Simulation summary

With transition-state theory on rev-vdW-DF2//r²SCAN+rVV10 (no better than guessing on published processes), we obtain for the initial uptake of HfCl4 after the inhibitor isopropanol (100 Pa; a full layer wherever it stays) on clean W(110) compared with amorphous SiO2 with an OH density of 4.1 nm⁻² (precursor pressure of 10 Pa) (remark: this method missed its lab check on sticking probabilities; first steps on ideal surfaces, not a film's selectivity; one patch of a glass that a learned potential made; the limits are for a further step that takes 1 s or no time; the slab has a lower form; this approach missed its lab check on selectivity; uptake on SiO2 is rough; uptake on W(110) is rough) a lower limit of log10 of the uptake-rate ratio W(110)/SiO2 at 350 °C of -11.6 and a log10(uptake rate on W(110) / uptake rate on SiO2) at 350 °C, upper limit of -10.3.